Computed values

compound, symmetry, case, functional, remark, axial ¹⁸¹Ta hyperfine coupling b (A∥ = a + 2b) [MHz]
ordered Hf0.5Zr0.5O2, Pc, "Sc substituting for Hf complexed with Ta substituting for Hf, polar orthorhombic phase, Hf and Zr in alternate (001) planes, charge +1, spin 1/2, about C1 symmetry, nucleus: Ta with 7 O at 1.92 to 2.24 Å, part of the defect, 4.35 Å from the atom with the most spin", r2SCAN on HSE06 geometries, transition-metal guests' couplings missed their lab check; the isotropic part lacks core polarization; in a test radical the isotropic part was over 25% off the all-electron value, 0.89